Simulation summary

TASK predicts that an O vacancy near the interface of amorphous HfO2 on amorphous InGa3Zn2O8 (6.3 Å into the amorphous InGa3Zn2O8 from interface 1, at a site bonded to 2 Ga + 1 In) (remark: one site in one model; shallow levels aren't counted; a nearby site is lower; a lower state of another sort isn't counted; a lower structure may be missing) has a stable charge with the Fermi level at the VBM of amorphous InGa3Zn2O8 of 2 e and a stable charge with the Fermi level at the CBM of amorphous InGa3Zn2O8 of 0.00 e.